Computed values

Within HSE06 hybrid DFT, Cl on Se's site beside a vacancy of Se across the layer in free-standing monolayer 2H-MoSe2 (remark: not checked against measurements) is found to have a pair binding energy (isolated defects minus complex) for neutral pair from neutral constituents of 0.75 eV. W_Si-V_Si pair in tetragonal tungsten disilicide (WSi₂) (space group I4/mmm) was studied in RPBE (remark: not checked against measurements; uses lower magnetic states in which it wasn't relaxed; may not be converged with the cell's size), where its pair binding energy (isolated defects minus complex) for Si vacancy and W on Si's site equals 1.64 eV.